C15 V2Ta (space group Fd-3m) / RPA@r²SCAN / energy of formation: -0.10 eV per atom
Si7C3 (space group Cm), Al_Si defect (site 4 of 7), 1 in every 21 substituted / SG4 / substitution energy: -0.02 eV
Cu5Ta, (101) surface slab, approximately 10 Å in thickness, {301}-oriented in the parent tetragonal frame, silver in place of the outermost copper / hybrid DFT (HSE06) / calculated band gap: 0.00 eV
ZnPtHf(100) surface (space group Cmcm), t_film = 6.5 Å / DFT (r2SCAN) / mean distance to the nearest neighbour: 2.647 Å / distance between the film's outermost nuclei: 4.605 Å / shortest distance between two atoms: 2.618 Å
lanthanum(III) selenide(110) surface (space group P2_1/m), t_film = 11.3 Å / OFR2 / electron affinity: 4.07 eV
AgLaSrTe3 (space group P2_1/m) / PET-OMat-S+D3(BJ) (machine-learned potential) / elastic Debye temperature: 183.4 K
Ni8ScLa3 (space group Cm), neutral V_La defect (next to 4 La and 12 Ni), 36 atoms/cell / DFT (r2SCAN) / density of states within about 0.4 eV of the Fermi level: 0.686 states/eV per atom
Al3Ag4(001) surface (space group C2/m), t_film = 13.0 Å / hybrid DFT (HSE06) / density of states within about 0.2 eV of the Fermi level: 0.253 states/eV per atom
AlZn2Mg2, (100) surface slab, slab thickness of about 13 Å, indexed in the ordered cell, Mg atoms nearest the surface replaced with Ca / hybrid DFT (HSE06) / work function: 2.81 eV
cotunnite HfO2 (space group Pnma), Cd substituting for Hf, 1 in 8 / DD-PBE0 / calculated widest gap near the Fermi level: 3.995 eV / calculated gap between filled and empty levels: 0.652 eV / net spin moment of the cell: 2 μB / largest spin moment on one atom: 0.561 μB [expt.: undoped HfO2 (amorphous): band gap = 5.7 eV (electron energy loss spectroscopy)]
SnZrHfN (space group P-6m2), neutral Zr_Hf defect, 32 atoms/cell / hybrid DFT (HSE06) / density of states within about 0.4 eV of the Fermi level: 0.371 states/eV per atom
NaTaN2 (space group I-42d), (110) surface, 7.5 Å film / hybrid DFT (HSE06) / ionization potential: 4.38 eV
AuAg3Ta6 (space group Amm2) / SevenNet-l3i5 (machine-learned potential) / volume: 18.3 Å³ per atom
ordered Cd0.5Zn0.5S0.25Se0.75 (space group Amm2), Al_Cd defect, 1 in every 8 substituted / DFT (r2SCAN) / substitution energy: 0.55 eV
Sn4Zn2Sr3, (110) surface slab, thickness ≈ 9 Å, indices referred to the ordered cell / DFT-PBEsol / calculated band gap: 0.00 eV
Mo2CrCN2 (space group P-6m2), S_N defect, 1 in every 8 substituted / r²SCAN+rVV10 / density of states within about 0.4 eV of the Fermi level: 0.400 states/eV per atom / spin polarisation near the Fermi level: 36.66 % / net spin moment of the cell: 7.673 μB / largest spin moment on one atom: 2.196 μB
AgIn3 (space group Pm-3m), neutral Ag-on-In antisite (8-fold site), 24-atom cell, In-rich / DFT (LDA) (remark: doubtful: it includes the strain energy of another functional's geometry) / defect formation energy: -0.03 eV
CoIr3 (space group C2/m), Pd_Ir defect (next to 3 Co and 9 Ir), 1 in every 27 substituted / DFT (r2SCAN) (remark: doubtful: it includes the strain energy of another functional's geometry) / substitution energy: 0.35 eV
Y8Sb3Te4S (space group R-3m), Ge_Sb defect, 1 in every 6 substituted / DFT-PBEsol / density of states within about 0.4 eV of the Fermi level: 0.401 states/eV per atom
Al3AgY3Ge2 (space group P-62m) / OFR2 / density of states within about 0.2 eV of the Fermi level: 0.442 states/eV per atom
hexagonal SnFe3, Cr_Fe defect, 1 in every 18 substituted / PET-OMat-S (machine-learned potential) / substitution energy: 0.56 eV
Mo8Cr (space group I4/mmm) / PET-OMat-S (machine-learned potential) / bulk modulus: 243 GPa
Ru4NbHf5(101) surface (space group P4/mmm), t_film = 12.6 Å / r²SCAN+rVV10 / work function: 3.89 eV
ordered SnS0.5SeTe0.5 (space group Imm2) / MACE-MPA-0 (machine-learned potential) / shear modulus (Hill average): 15.92 GPa / Young's modulus (Hill average): 40.51 GPa / Poisson's ratio (Hill average): 0.272 / longitudinal speed of sound in a polycrystal: 3.073 km/s / transverse speed of sound in a polycrystal: 1.719 km/s / elastic Debye temperature: 186.5 K